DFT results

crystal; space group; system; theory; remark; result
Al in place of one Si atom 0.6 Å below the Ni-terminated δ-Ni2Si(100) surface; -; axes b < a < c; r2SCAN+rVV10 on rescaled rev-vdW-DF2 geometries; the same calculation in rev-vdW-DF2 missed its lab check on pure metals; E_segr from a like site at 3.5 Å depth to this site (negative if exothermic) 0.29 eV
Ga in place of one Ir atom 0.8 Å below the Si-terminated IrSi(011) surface; -; axes b < a < c, Ga relaxes off the site; rev-vdW-DF2; "this method missed its lab check on pure metals; reference state: a whole plane shifted sideways, so it may depend on the slab's size"; E_segr from a like site at 3.5 Å depth to this site (negative if exothermic) -0.62 eV
S substituting for one Si atom in the top layer of the Co/Si-terminated CoSi(100) surface; -; optimized geometry has S off its nominal site; BEEF-vdW on rescaled rev-vdW-DF2 geometries; the same calculation in rev-vdW-DF2 missed its lab check on pure metals; E_segr from a like site at 4.4 Å depth to this site (negative if exothermic) -2.21 eV
InP; F-43m; Bi on P's site at the antiphase boundary on (110), after sliding sideways from the ideal structure, charge 0; HSE06 on r2SCAN geometries; "not checked against measurements; the reference site may not be converged"; ΔE_seg (site adjacent to the fault plane, nearest position, negative = segregation favored) -0.222 eV
Ta; Im-3m, cubic; substitutional Bi solute on the Ta site at a coherent (112) twin boundary, with an in-plane translation away from the ideal structure; RPBE on r2SCAN geometries; "not checked against measurements; the reference site may not be converged"; ΔE_seg (site adjacent to the fault plane, nearest position, negative = segregation favored) -0.071 eV
SiC; F-43m, cubic; B substituting for C at an intrinsic stacking fault (ISF) on (111), charge state -1; HSE06 on r2SCAN geometries; not checked against measurements; "dopant segregation energy at the site closest to the fault plane, taken from the side of the polar fault with the lower dopant energy, negative values meaning segregation is favored 0.068 eV; dopant segregation energy at the most favorable site near the fault, taken from the side of the polar fault with the lower dopant energy, negative values meaning segregation is favored -0.036 eV"
GaP; F-43m, cubic; Bi substituting for P at an intrinsic stacking fault (ISF) on (111), charge state 0; HSE06 on r2SCAN geometries (VASP); not checked against measurements; ΔE_seg (site adjacent to the fault plane, nearest position, negative = segregation favored) -0.047 eV
InAs; F-43m, cubic; B substituting for In at the (110) antiphase boundary, laterally displaced from the ideal structure, net charge 0 e (e > 0); PBEsol on r2SCAN geometries; "not checked against measurements; the reference site may not be converged"; ΔE_seg (site adjacent to the fault plane, nearest position, negative = segregation favored) -0.218 eV
ZnO; P63mc, hexagonal; iodine on the oxygen site at the (10-10) inversion domain boundary (IDB*), charge state +1; r2SCAN; not checked against measurements; "ΔE_seg (site adjacent to the fault plane, nearest position, negative = segregation favored) -0.052 eV; minimum segregation energy among sites near the fault, negative if attractive -0.068 eV"
NiAl; Pm-3m, cubic; Hf substituting for Al at the (112) antiphase boundary, 1/2[11-1] translation across the fault plane; RPBE on r2SCAN geometries; not checked against measurements; "ΔE_seg (site adjacent to the fault plane, nearest position, negative = segregation favored) -0.314 eV; minimum segregation energy among sites near the fault, negative if attractive -0.311 eV"
WSi2; I4/mmm, tetragonal; As replacing Si at a stacking fault with (110) fault plane, 1/4[1-11] translation across the fault plane; r2SCAN; not checked against measurements; "ΔE_seg (site adjacent to the fault plane, nearest position, negative = segregation favored) 0.266 eV; minimum segregation energy among sites near the fault, negative if attractive 0.042 eV"
Al3Sc; Pm-3m; Ge on Al's site at the superlattice intrinsic stacking fault on (111), with a shift of 1/3[-1-12]; r2SCAN; not checked against measurements; "ΔE_seg (site adjacent to the fault plane, nearest position, negative = segregation favored) -0.068 eV; Δγ per 1% of sites (dilute random solution estimate) -1.4 mJ/m²"
GaN; P63mc; Sb on N's site at the inversion domain boundary of the type IDB* on (10-10), charge 0; PBEsol on r2SCAN geometries; not checked against measurements; "ΔE_seg (site adjacent to the fault plane, nearest position, negative = segregation favored) 0.149 eV; minimum segregation energy among sites near the fault, negative if attractive -0.041 eV"
AlAs; F-43m, cubic; S substituting for As at the (110) antiphase boundary, laterally displaced from the ideal structure, net charge +1 e (e > 0); HSE06 on r2SCAN geometries; "not checked against measurements; the reference site may not be converged"; "ΔE_seg (site adjacent to the fault plane, nearest position, negative = segregation favored) 0.569 eV; minimum segregation energy among sites near the fault, negative if attractive -0.113 eV"
Rh; Fm-3m, cubic; Pt substituting for Rh at an intrinsic stacking fault (ISF) on (111); PBEsol on r2SCAN geometries; not checked against measurements; "ΔE_seg (site adjacent to the fault plane, nearest position, negative = segregation favored) 0.035 eV; minimum segregation energy among sites near the fault, negative if attractive 0.005 eV"
Si; Fd-3m, cubic; interstitial Ni at the (111) extrinsic stacking fault, charge state 0; PBEsol on rescaled r2SCAN geometries (VASP); not checked against measurements; segregation energy at the most favorable site in or next to the fault (negative if bound) -0.369 eV
Hf substituting for one Ni atom at a depth of 0.7 Å in Si-terminated NiSi2(111); -; -; rev-vdW-DF2; "this method missed its lab check on pure metals; reference state: a whole plane shifted sideways, so it may depend on the slab's size; reference state: metastable, as a structure with a displaced host atom lies lower"; E_segr from a like site at 3.8 Å depth to this site (negative if exothermic) -1.37 eV
Ru; Fm-3m, cubic; C interstitial at the (111) intrinsic stacking fault; PBEsol on rescaled r2SCAN geometries (VASP); not checked against measurements; "segregation energy at the lowest-energy site in the fault (negative = bound) 0.999 eV; minimum segregation energy among sites near the fault, negative if attractive 0.094 eV"
BAs; F-43m; Bi on As's site at the coherent twin boundary on (111), a rotation twin, charge 0; HSE06 on r2SCAN geometries (VASP); not checked against measurements; ΔE_seg (site adjacent to the fault plane, nearest position, negative = segregation favored) -0.096 eV
Nb; Im-3m, cubic; He in an interstitial site at the coherent twin boundary with (112) twin plane, with an in-plane translation away from the ideal structure; RPBE on r2SCAN geometries; "not checked against measurements; may not be converged with the cell's size"; "segregation energy at the lowest-energy site in the fault (negative = bound) 0.052 eV; minimum segregation energy among sites near the fault, negative if attractive 0.064 eV"
RuAl; Pm-3m, cubic; Pd substituting for Al at the unstable stacking fault for [001] slip on the (110) plane; r2SCAN; "not checked against measurements; the reference site may not be converged; this method probably overstates the magnetism; the straight path's top, though a path that relaxes sideways is lower"; "ΔE_seg (site adjacent to the fault plane, nearest position, negative = segregation favored) 0.729 eV; minimum segregation energy among sites near the fault, negative if attractive -0.083 eV"
CdTe; F-43m, cubic; Mg substituting for Cd at an intrinsic stacking fault (ISF) on (111), charge state 0; HSE06 on r2SCAN geometries; not checked against measurements; ΔE_seg (site adjacent to the fault plane, nearest position, negative = segregation favored) -0.004 eV
Ge; Fd-3m, cubic; K interstitial at the (111) intrinsic stacking fault, charge state +1; PBEsol on rescaled r2SCAN geometries (VASP); not checked against measurements; segregation energy at the lowest-energy site in the fault (negative = bound) -1.152 eV
BN; F-43m, cubic; Na in an interstitial site at the coherent twin boundary with (111) twin plane, rotational twin, charge state +1; r2SCAN; not checked against measurements; minimum segregation energy over sites in the planar fault, for the side of the polar fault on which the defect has the lower energy, negative if bound to the fault -1.967 eV
TiN; Fm-3m; B on N's site at the top of the slip by 1/2[1-10] on (110); PBEsol on r2SCAN geometries; not checked against measurements; "ΔE_seg (site adjacent to the fault plane, nearest position, negative = segregation favored) 0.623 eV; minimum segregation energy among sites near the fault, negative if attractive -0.049 eV"
Cu; Fm-3m; Li on Cu's site at the top of the slip by 1/2[1-10] on (110); PBEsol on r2SCAN geometries; not checked against measurements; ΔE_seg (site adjacent to the fault plane, nearest position, negative = segregation favored) -0.167 eV
BP; F-43m, cubic; substitutional Se solute on the P site at a coherent (111) twin boundary, rotational twin, charge state +1; HSE06 on r2SCAN geometries (VASP); "not checked against measurements; uncertain by about 0.005 eV from the potential step across the fault"; "dopant segregation energy at the site closest to the fault plane, taken from the side of the polar fault with the lower dopant energy, negative values meaning segregation is favored 0.012 eV; dopant segregation energy at the most favorable site near the fault, taken from the side of the polar fault with the lower dopant energy, negative values meaning segregation is favored -0.004 eV"
InN; P63mc, hexagonal; arsenic on the indium site at the (10-10) inversion domain boundary (IDB*), charge state 0; HSE06 on r2SCAN geometries; "not checked against measurements; the cell has little or no gap"; "ΔE_seg (site adjacent to the fault plane, nearest position, negative = segregation favored) 0.010 eV; minimum segregation energy among sites near the fault, negative if attractive -0.205 eV"
AlSb; F-43m, cubic; Ge substituting for Al at an intrinsic stacking fault (ISF) on (111), charge state +1; PBEsol on rescaled r2SCAN geometries (VASP); "not checked against measurements; uncertain by about 0.005 eV from the potential step across the fault"; "dopant segregation energy at the site closest to the fault plane, taken from the side of the polar fault with the lower dopant energy, negative values meaning segregation is favored 0.012 eV; dopant segregation energy at the most favorable site near the fault, taken from the side of the polar fault with the lower dopant energy, negative values meaning segregation is favored 0.008 eV"
AlN; F-43m; Sn on N's site at the intrinsic stacking fault on (111), charge -1; HSE06 on r2SCAN geometries (VASP); "not checked against measurements; uncertain by about 0.02 eV from the potential step across the fault"; "dopant segregation energy at the site closest to the fault plane, taken from the side of the polar fault with the lower dopant energy, negative values meaning segregation is favored 0.620 eV; dopant segregation energy at the most favorable site near the fault, taken from the side of the polar fault with the lower dopant energy, negative values meaning segregation is favored 0.160 eV"
GaAs; F-43m; Si on As's site at the intrinsic stacking fault on (111), charge -1; r2SCAN (VASP); "not checked against measurements; uncertain by about 0.005 eV from the potential step across the fault"; "dopant segregation energy at the site closest to the fault plane, taken from the side of the polar fault with the lower dopant energy, negative values meaning segregation is favored 0.024 eV; dopant segregation energy at the most favorable site near the fault, taken from the side of the polar fault with the lower dopant energy, negative values meaning segregation is favored 0.007 eV"
IrAl; Pm-3m, cubic; Sc substituting for Al at the (110) antiphase boundary, 1/2[1-11] translation, with the structure then moved off ideal parallel to the fault plane; r2SCAN; not checked against measurements; ΔE_seg (site adjacent to the fault plane, nearest position, negative = segregation favored) 0.072 eV